Calculated properties

LiIr2Pt2 (P-3m1, no. 164)
functional: DFT-LDA
formation energy per atom: -0.20 eV per atom

Zn2NiO4 (P4_122, no. 91)
functional: r2SCAN meta-GGA
formation energy per atom: -1.34 eV per atom

Mg2SnGe5Se12 (P312, no. 149)
functional: r2SCAN meta-GGA
formation energy per atom: -0.52 eV per atom

YMoS3 (P-31m, no. 162)
functional: r2SCAN meta-GGA
formation energy per atom: -1.35 eV per atom

Ag5Au2In5(SO4)12 (P-1, no. 2)
functional: HSE06 hybrid DFT
formation energy per atom: -1.25 eV per atom

Ba15GdMgSc15O40 (P1, no. 1)
functional: r2SCAN meta-GGA
formation energy per atom: -3.40 eV per atom

Ba4Al6O12Te (I-43m)
functional: r2SCAN meta-GGA
formation energy per atom: -3.23 eV per atom

Sc2Ge2Te5 (P-3m1, no. 164)
functional: r2SCAN meta-GGA
formation energy per atom: -0.75 eV per atom

Pd5Cu2In (P4/mmm, no. 123)
functional: r2SCAN meta-GGA
formation energy per atom: -0.30 eV per atom

TiGeSi (Cmcm, no. 63)
functional: r2SCAN meta-GGA
formation energy per atom: -0.47 eV per atom

NaSc7Hf2N10 (R3m, no. 160)
functional: DFT-LDA
formation energy per atom: -2.09 eV per atom

Ti23S25 (Pm, no. 6)
functional: r2SCAN meta-GGA
formation energy per atom: -1.61 eV per atom

Mn5FeCr6N12 (P4mm)
functional: r2SCAN meta-GGA
formation energy per atom: -0.67 eV per atom

Y3WO7 (Cmcm, no. 63)
functional: r2SCAN+U
formation energy per atom: -3.46 eV per atom

WTeSe (P6_3mc, no. 186)
functional: r2SCAN+rVV10
formation energy per atom: -0.32 eV per atom

RbTaCO (P4/nmm, no. 129)
functional: r2SCAN meta-GGA
formation energy per atom: -1.38 eV per atom

GdTiTaO6 (Pnc2)
functional: r2SCAN meta-GGA
formation energy per atom: -3.45 eV per atom

La2Bi4O9 (C2, no. 5)
functional: r2SCAN+rVV10
formation energy per atom: -2.14 eV per atom

VMnSi4 (P6_422, no. 181)
functional: r2SCAN meta-GGA
formation energy per atom: -0.33 eV per atom

Pt2RhGe (Cmcm, no. 63)
functional: r2SCAN meta-GGA
formation energy per atom: -0.32 eV per atom

Ba2La3AsSe2S2 (I4/mmm, no. 139)
functional: r2SCAN meta-GGA
formation energy per atom: -2.25 eV per atom

La2IrI2 (P-3m1, no. 164)
functional: r2SCAN meta-GGA
formation energy per atom: -1.36 eV per atom

lithium dichromate (C2/m, no. 12)
functional: r2SCAN+rVV10
formation energy per atom: -1.94 eV per atom

CdNiPt3O8 (R-3m, no. 166)
functional: r2SCAN+U
formation energy per atom: -0.88 eV per atom